According to HSE06, Na2PoO4 (#60) has a theoretical band-gap energy of 2.30 eV.

According to HSE06, the europium ruthenium hydride Eu2RuH6 (#225) has a theoretical band-gap energy of 1.78 eV.

At the r2SCAN level, Al4W24BaGe2B24 (#111) shows a theoretical band-gap energy of 0.00 eV.

According to HSE06 with spin-orbit coupling, the potassium palladium sulfide K2Pd3S4 (#69) has a theoretical band-gap energy of 2.02 eV.

According to HSE06+D3, AlZnAsS (#160) has a theoretical band-gap energy of 2.34 eV.

At the HSE06 level, the cesium tin sulfide Cs2SnS3 (#63) shows a theoretical band-gap energy of 2.17 eV.

At the r2SCAN level, intermetallic NaTa9Bi2 (#123) shows a theoretical band-gap energy of 0.00 eV.

According to r2SCAN, Mo2NiPt3 (Pmmn) has a theoretical band-gap energy of 0.00 eV.

At the PBEsol level, GaLiRbSbTeO8 (#81) shows a theoretical band-gap energy of 1.66 eV.

According to r2SCAN, D019 lanthanum trialuminide has a theoretical band-gap energy of 0.00 eV.

At the PBEsol level, CuNiLaSrGe2N2 (#25) shows a theoretical band-gap energy of 0.00 eV.

According to HSE06, GdNaCs2H4F2 (#139) has a theoretical band-gap energy of 3.41 eV.